1. monoclinic RbCuSeTe₂ [No. 15]: r2SCAN ΔE_f -0.4 eV atom⁻¹
2. rhombohedral MgTl₂Se₄ [No. 166], on the lattice of MgIn2Se4: M06-SX calculated VBM–CBM gap 1.0 eV
3. cubic LiScPtSi [No. 216]: WC C44 95.50 GPa, ν (Hill average) 0.281, polycrystalline longitudinal sound velocity 5.319 km s⁻¹, transverse acoustic velocity v_T in polycrystalline form 2.934 km s⁻¹, θ_D from elastic constants 398.1 K
4. orthorhombic VCrB₂ [No. 38], at 10 GPa: AM05 atomic volume 8 Å^3/atom